Mg4TeSe2S (space group P-4m2), absolute temperature 600 K | r2SCAN+rVV10 | cubic forces at classical thermal displacements percent of harmonic 30 | four phonon percent of heat carrying phonons scattering 22 | tunnelling percent of conductivity 3
CaAl2S4 (space group Pnma), absolute temperature 600 K | DFT-r2SCAN | cubic forces at classical thermal displacements percent of harmonic 24 | four phonon percent of heat carrying phonons scattering 9 | tunnelling percent of conductivity 24
β-NiB4O7, absolute temperature 600 K | r2SCAN+U | cubic forces at classical thermal displacements percent of harmonic 14 | four phonon percent of heat carrying phonons scattering 6 | tunnelling percent of conductivity 8
Ni3PtO2(BO3)2 (space group C2/m), absolute temperature 300 K | r2SCAN+U | cubic forces at classical thermal displacements percent of harmonic 13 | four phonon percent of heat carrying phonons scattering 4 | tunnelling percent of conductivity 1
grattarolaite (Fe3O3(PO4)) (space group R3m), at 300 K | r2SCAN+U | cubic forces at classical thermal displacements percent of harmonic 15 | four phonon percent of heat carrying phonons scattering 28 | tunnelling percent of conductivity 9
anti-Ruddlesden-Popper Na4OI2, absolute temperature 300 K | DFT-r2SCAN | cubic forces at classical thermal displacements percent of harmonic 25 | four phonon percent of heat carrying phonons scattering 15 | tunnelling percent of conductivity 11
YInSe3 (space group P3m1), absolute temperature 600 K | r2SCAN+rVV10 | cubic forces at classical thermal displacements percent of harmonic 28 | four phonon percent of heat carrying phonons scattering 18 | tunnelling percent of conductivity 3
K6MgBr8 (space group Fm-3m), absolute temperature 300 K | r2SCAN+rVV10 | cubic forces at classical thermal displacements percent of harmonic 30 | four phonon percent of heat carrying phonons scattering 14 | tunnelling percent of conductivity 21
AgSb5O13 (space group Cmcm), absolute temperature 600 K | DFT-r2SCAN | cubic forces at classical thermal displacements percent of harmonic 19 | four phonon percent of heat carrying phonons scattering 20 | tunnelling percent of conductivity 31
BaBiAsO6 (space group P312), absolute temperature 600 K | DFT-r2SCAN | cubic forces at classical thermal displacements percent of harmonic 19 | four phonon percent of heat carrying phonons scattering 11 | tunnelling percent of conductivity 11
SrMgB2O5 (space group P21/c), absolute temperature 600 K | DFT-r2SCAN | cubic forces at classical thermal displacements percent of harmonic 19 | four phonon percent of heat carrying phonons scattering 24 | tunnelling percent of conductivity 46
BaAl4O7 (space group Pmn21), absolute temperature 300 K | DFT-r2SCAN | cubic forces at classical thermal displacements percent of harmonic 15 | four phonon percent of heat carrying phonons scattering 10 | tunnelling percent of conductivity 17
RuSeS (space group P213), absolute temperature 600 K | DFT-r2SCAN | cubic forces at classical thermal displacements percent of harmonic 14 | four phonon percent of heat carrying phonons scattering 3 | tunnelling percent of conductivity 2
SrSnV2O8 (space group C2/c), absolute temperature 600 K | DFT-r2SCAN | cubic forces at classical thermal displacements percent of harmonic 21 | four phonon percent of heat carrying phonons scattering 24 | tunnelling percent of conductivity 45
L12 MnNi3 (space group Pm-3m), at 300 K | DFT-r2SCAN | cubic forces at classical thermal displacements percent of harmonic 14 | four phonon percent of heat carrying phonons scattering 12 | tunnelling percent of conductivity 1
Zr2FeNiSb2 (space group R3m), absolute temperature 600 K | DFT-r2SCAN | cubic forces at classical thermal displacements percent of harmonic 17 | four phonon percent of heat carrying phonons scattering 8 | tunnelling percent of conductivity 3
CuAlSiSe4 (space group I-4), absolute temperature 300 K | DFT-r2SCAN | cubic forces at classical thermal displacements percent of harmonic 18 | four phonon percent of heat carrying phonons scattering 9 | tunnelling percent of conductivity 1
spinel Y2MgS4, absolute temperature 600 K | DFT-r2SCAN | cubic forces at classical thermal displacements percent of harmonic 27 | four phonon percent of heat carrying phonons scattering 13 | tunnelling percent of conductivity 8
TiAs2O7 (space group P21/c), absolute temperature 300 K | DFT-r2SCAN | cubic forces at classical thermal displacements percent of harmonic 15 | four phonon percent of heat carrying phonons scattering 21 | tunnelling percent of conductivity 22
ZnCrRhO4 (space group Imma), absolute temperature 600 K | r2SCAN+U | cubic forces at classical thermal displacements percent of harmonic 21 | four phonon percent of heat carrying phonons scattering 9 | tunnelling percent of conductivity 2
SrMn4O8 (space group C2/m), at 600 K | r2SCAN+U | cubic forces at classical thermal displacements percent of harmonic 19 | four phonon percent of heat carrying phonons scattering 13 | tunnelling percent of conductivity 11
CsHoZnSe3 (space group Cmcm), absolute temperature 300 K | r2SCAN+rVV10 | cubic forces at classical thermal displacements percent of harmonic 20 | four phonon percent of heat carrying phonons scattering 12 | tunnelling percent of conductivity 5
TaPd (space group P4/nmm), absolute temperature 600 K | DFT-r2SCAN | cubic forces at classical thermal displacements percent of harmonic 17 | four phonon percent of heat carrying phonons scattering 16 | tunnelling percent of conductivity 2
X2-Lu2SiO5 (space group C2/c), at 300 K | DFT-r2SCAN | cubic forces at classical thermal displacements percent of harmonic 14 | four phonon percent of heat carrying phonons scattering 8 | tunnelling percent of conductivity 11
MgMnO3 (space group Pnma), absolute temperature 300 K | r2SCAN+U | cubic forces at classical thermal displacements percent of harmonic 13 | four phonon percent of heat carrying phonons scattering 17 | tunnelling percent of conductivity 11
PbFCl-type PrOCl (space group P4/nmm), at 600 K | DFT-r2SCAN | cubic forces at classical thermal displacements percent of harmonic 20 | four phonon percent of heat carrying phonons scattering 16 | tunnelling percent of conductivity 7
RbLaMo2O8 (space group P4/nnc), absolute temperature 300 K | DFT-r2SCAN | cubic forces at classical thermal displacements percent of harmonic 14 | four phonon percent of heat carrying phonons scattering 10 | tunnelling percent of conductivity 18
Sr2MnSbO6 (space group I4/m), absolute temperature 300 K | r2SCAN+U | cubic forces at classical thermal displacements percent of harmonic 15 | four phonon percent of heat carrying phonons scattering 10 | tunnelling percent of conductivity 9
Ba2SiN2 (space group Cmce), at 300 K | DFT-r2SCAN | cubic forces at classical thermal displacements percent of harmonic 22 | four phonon percent of heat carrying phonons scattering 12 | tunnelling percent of conductivity 14
BaMnAlF7 (space group C2/c), absolute temperature 300 K | r2SCAN+U | cubic forces at classical thermal displacements percent of harmonic 17 | four phonon percent of heat carrying phonons scattering 23 | tunnelling percent of conductivity 54
SrCa5Se6 (space group C2/m), absolute temperature 600 K | r2SCAN+rVV10 | cubic forces at classical thermal displacements percent of harmonic 26 | four phonon percent of heat carrying phonons scattering 16
ZrTiS6 (space group Pm), absolute temperature 600 K | r2SCAN+rVV10 | cubic forces at classical thermal displacements percent of harmonic 23 | four phonon percent of heat carrying phonons scattering 21 | tunnelling percent of conductivity 8